Simulation summary

* intermetallic FePt8, (100) film, roughly 8 Å in thickness, corresponding to a {110} face of the cubic parent: r2SCAN meta-GGA (remark: doubtful) electron work function 5.2 eV
* intermetallic GdCd2(11-20) in P6/mmm, 4.9 Å thick: GGA-PBEsol electron work function 3.9 eV
* zirconium indium nitride Zr4In2N in I41/amd, (110) surface, 7.8 Å thick: r2SCAN meta-GGA electron work function 3.5 eV
* cesium tungsten bromide Cs2WBr6 in Fm-3m, (111) surface, 6.1 Å thick: r2SCAN meta-GGA electron work function 4.1 eV
* intermetallic AgZnGa(11-20) in P3m1, 5.8 Å thick: HSE06 hybrid DFT (remark: doubtful) electron work function 4.0 eV
* barium aluminum germanide BaAl2Ge2 in I4/mmm, (101) surface, 4.0 Å thick: DFT-LDA electron work function 4.2 eV
* ordered Mn2Ga0.5Al2.5(010) in C2/m, 7.9 Å thick: WC electron work function 4.3 eV
* intermetallic TiPd2Au4(100) in C2/m, 13.5 Å thick: HSE06 hybrid DFT electron work function 4.7 eV